Calculated properties

Within DFT (PBE), Zr2O2TeS [P21] is found to have a harmonic mean of the directional hole effective masses of 0.672 m_e, a polycrystalline shear modulus in the Voigt-Reuss-Hill approximation of 40.42 GPa, a Young's modulus (Voigt–Reuss–Hill average) of 108.3 GPa, a largest normal-mode wavenumber at the simulation cell's Brillouin-zone center of 487.7 1/cm, a ΔH_mix relative to ZrOS (P213) and ZrOTe (P213) of 31.48 meV atom⁻¹ and a polycrystalline Poisson's ratio ν (Hill average) of 0.340. Within rSCAN, In2AlPAs2 [Pm] (remark: doubtful: it includes the strain energy of another functional's geometry) is found to have a formation enthalpy of -0.5 eV/atom. Within PW91, Ca2CrReO6 [Fm-3m] (remark: doubtful) is found to have an electronic density of states near the Fermi level (within about 0.4 eV) of 0.220 states/eV per atom, a spin polarisation of the electronic states near the Fermi level of -84.66 % and a largest local magnetic moment (spin contribution) of 2.278 μB. Within DFT (PBE), CoAuSi2 [Pmn21] is found to have a cell parameter a of 3.525 angstrom, a lattice parameter b of 5.476 angstrom, a lattice parameter c of 5.926 angstrom, a mass per unit volume of 9.060 g cm⁻³, an average distance from each atom to its closest neighbor of 2.354 angstrom and a minimum distance between any two atoms of 2.322 angstrom.